Calculated properties

crystal	case	method	remark	mean initial-state Y 3d binding energy shift relative to the average in the amorphous Y2O3 interior [eV]	minimum initial-state ΔBE(Y 3d) vs. mean line in the a-Y2O3 interior [eV]	Y 3d ΔBE_max (initial state, vs. a-Y2O3 interior mean) [eV]
amorphous Y2O3 on amorphous SiO2	model's 8 Y atoms bonded to five O in the amorphous Y2O3 in a stack	PBEsol on HSE06 geometries	atoms' shifts narrowly missed their lab check; one small model of the interface	0.08	-0.63	0.49